At the r2SCAN+rVV10 + spin-orbit coupling level, an adatom of S on free-standing monolayer 2H-MoTe2 (remark: such values missed their lab check) shows an acceptor level (0/−1) above Ev of 1.25 eV, an acceptor level (0/−1) below Ec of -0.21 eV and a vacuum-referenced (0/-1) charge transition level of -3.70 eV.

According to DD-RSH-CAM, P_Sc in ordered Sc0.125Al0.875N [#8] (an ordered alloy) has a transition level (+2/0) above Ev of 4.84 eV and a transition level (+2/0) below Ec of 1.17 eV.

At the r2SCAN+rVV10 + spin-orbit coupling level, In adatom on a freestanding 2H-WSe2 monolayer (remark: such values missed their lab check) shows a donor level (+1/0) above Ev of 0.96 eV, a donor level (+1/0) below Ec of 0.45 eV, a vacuum-referenced (+1/0) charge transition level of -4.13 eV, an acceptor level (0/−1) above Ev of 1.76 eV, an acceptor level (0/−1) below Ec of -0.35 eV and a vacuum-referenced (0/-1) charge transition level of -3.33 eV.

At the dielectric-dependent range-separated hybrid r2SCAN level, V_Se in free-standing phosphorene-like (puckered) monolayer SnSe (remark: one charge is never the lowest in HSE06 (negative U); an unsure charge correction; such values missed their lab check) shows a double acceptor level (−1/−2) above Ev of 1.29 eV, a double acceptor level (−1/−2) below Ec of 0.90 eV and a vacuum-referenced (-1/-2) charge transition level of -3.79 eV.

According to DD-r2SCAN, Sb on Si's site in Si2N2O [Cmc21] (in its lowest form at each charge) (remark: not checked against measurements) has an acceptor level (0/−1) above Ev of 4.31 eV, a pressure coefficient of the (0/-1) transition level relative to the valence band maximum of 29 meV/GPa and a pressure coefficient of the (0/-1) transition level relative to the conduction band, as depth below the CBM of 35 meV/GPa.

At the rev-vdW-DF2 level, I on S's site in free-standing monolayer 1T-HfS2 (remark: a shallow level, mostly set by the cell's size; depends on the cell's size; such values missed their lab check) shows a donor level (+1/0) above Ev of 0.99 eV, a donor level (+1/0) below Ec of 0.24 eV and a vacuum-referenced (+1/0) charge transition level of -5.53 eV.

At the HSE level, Cu on Hf's site in monoclinic HfO2 [P21/c] (net spin 1 μB at charge 0 and 2 μB at charge -1, in a metastable form at charge 0) (remark: the same atoms are lower as another defect; may be a broken-symmetry spin state; the spin is unsure) shows an acceptor level (0/−1) above Ev of 0.65 eV and an acceptor level (0/−1) below Ec of 5.07 eV.

At the r²SCAN level, N on O's site in amorphous In-Zn oxide (In:Zn = 1:5) (at an O site originally bonded to Zn at 2.02 Å, Zn at 2.04 Å, Zn at 2.05 Å, In at 2.30 Å) (remark: a learned potential made the glass; not checked against measurements, and a related check on crystals missed; one site in one model) shows a transition level (+1/−1) above Ev of 0.51 eV.